{"formula": "Mn3Te4", "sg": "Fd-3m, No. 227", "xc": "DFT (r2SCAN)", "atomic volume [Å³/atom]": 28.4}
{"formula": "CoV3O6", "sg": "P1, No. 1", "xc": "r2SCAN+U", "shear modulus G [GPa]": 85, "tensile modulus [GPa]": 222}
{"formula": "Ca2Cd3Zn", "sg": "R-3m, No. 166", "xc": "DFT (r2SCAN)", "atomic volume [Å³/atom]": 23.7}
{"formula": "RbCrCl3", "sg": "P4/mbm, No. 127", "xc": "r2SCAN+U+rVV10", "net magnetic moment μ [Bohr magnetons per atom]": 0.80}
{"formula": "NaSr2IO6", "sg": "P21/c", "xc": "DFT (r2SCAN)", "calculated minimum direct band gap [eV]": 3.69}
{"formula": "K5Ti3O8", "sg": "P-1, No. 2", "xc": "r2SCAN+rVV10", "density [g/cm^3]": 2.31, "energy relative to competing phases [meV/atom]": 152, "cohesive energy per atom [eV per atom]": 5.19}
{"formula": "LiFe(PO4)F", "sg": "P-1, No. 2", "xc": "r2SCAN+U", "formation energy from the elements [eV per atom]": -2.46}
{"formula": "TiTc2O6", "sg": "C2/m", "xc": "DFT (r2SCAN)", "density [g/cm^3]": 6.05, "cohesive energy per atom [eV per atom]": 5.99}
{"formula": "CaLu2HfO6", "sg": "P21, No. 4", "xc": "r2SCANh", "net magnetic moment μ [Bohr magnetons per atom]": 0.00}
{"formula": "Cs2NiO4", "sg": "Pnma, No. 62", "xc": "r2SCAN+U", "calculated bandgap [eV]": 1.24}
{"formula": "Te2S", "sg": "C2", "xc": "derived from diffusion Monte Carlo on cohesion (with LDA's fixed nodes, against r2SCAN+rVV10)", "reduction in cohesive energy by diffusion Monte Carlo [eV per atom]": 0.25}
{"formula": "Ti9N", "sg": "P63/mmc, No. 194", "xc": "DFT (r2SCAN)", "net magnetic moment μ [Bohr magnetons per atom]": 0.00}
{"formula": "RbKPtC2", "sg": "P-3m1, No. 164", "xc": "r2SCAN+rVV10", "bulk modulus [GPa]": 44}
{"formula": "Co2Ge3S3", "sg": "R-3", "xc": "DFT (PBE)", "shear modulus G [GPa]": 74, "tensile modulus [GPa]": 180}
{"formula": "CaMn2Cl6", "sg": "Pnnm, No. 58", "xc": "r2SCAN+U", "formation energy from the elements [eV per atom]": -1.98}
{"formula": "RbCu2F5", "sg": "C2/c, No. 15", "xc": "r2SCAN+rVV10", "formation energy from the elements [eV per atom]": -2.18}